According to HSE06 hybrid DFT, Ba on Al's site in Al2SbAs [P-4m2] (an ordered alloy) (remark: spin-orbit coupling matters here, and is left out; not checked against measurements) has a (0/-) acceptor level above the valence band of 0.57 eV and a (0/-) acceptor level below the conduction band of 0.77 eV.

At the r2SCAN with HSE06 band edges level, Er on Nb's site in ferroelectric LiNbO3 [R3c] (remark: the host's gap is unsure; the carriers probably lie mostly on the host's atoms; 4f levels left out) shows a (0/2-) transition level above the valence band of 1.40 eV and a (0/2-) transition level below the conduction band of 3.63 eV.

At the rev-vdW-DF2 level, S-substitutional Zn in freestanding ML 2H-WS2 (remark: such values missed their lab check) shows a (+/0) donor level above the valence band of 0.28 eV, a (+/0) donor level below the conduction band of 1.59 eV, an ε(+1/0) − E_vac of -5.65 eV, a (0/-) acceptor level above the valence band of 1.44 eV, a (0/-) acceptor level below the conduction band of 0.42 eV and an ε(0/-1) − E_vac of -4.49 eV.

According to HSE06 hybrid DFT, a substitutional Ca impurity at the Ga site neighboring a substitutional Cd impurity at the Ga site in GaN (total magnetic moment 1 μB for q = +1 and 0 μB for q = 0) (remark: the spin is unsure; may be a broken-symmetry spin state) has a (+/0) donor level above the valence band of 0.04 eV and a (+/0) donor level below the conduction band of 3.18 eV.

According to r2SCAN meta-GGA, a substitutional B impurity at the C site neighboring a substitutional Cl impurity at the C site in 4H-SiC [P6_3mc, no. 186] (most favourable atomic arrangement for each defect charge) (remark: not checked against measurements) has a (2+/+) double donor level above the valence band of 1.63 eV, a ∂(ε(+2/+1) − E_VBM)/∂P of 5 meV/GPa and a pressure derivative of the (+2/+1) level depth below the conduction-band minimum of -2 meV/GPa.

According to r2SCAN meta-GGA, a substitutional S impurity at the O site neighboring an O vacancy in monoclinic HfO2 [P2_1/c, no. 14] (O sites with 3 Hf ligands, mean bond length 2.08 Å, and 3 Hf ligands, mean bond length 2.08 Å, net spin moment 1 μB when the charge is +3 and 0 μB when it is +2, metastable geometry at charge +2) (remark: it has rearranged away from the named sites; one charge is never the lowest (negative U); this method missed its lab check) has a (3+/2+) triple donor level above the valence band of 0.47 eV and a (3+/2+) triple donor level below the conduction band of 4.12 eV.

According to DD-RSH-CAM + a hydrogenic model with r2SCAN's band mass, a substitutional Br impurity at the O site in cubic SrTiO3 (remark: this method missed its lab check) has a (+/0) donor level above the valence band of 4.27 eV and a (+/0) donor level below the conduction band of 0.00 eV.

According to HSE06 hybrid DFT, a substitutional C impurity at the N site in cubic BN (total magnetic moment 1 μB for q = 0 and 0 μB for q = -1) has a (0/-) acceptor level above the valence band of 1.00 eV and a (0/-) acceptor level below the conduction band of 4.79 eV.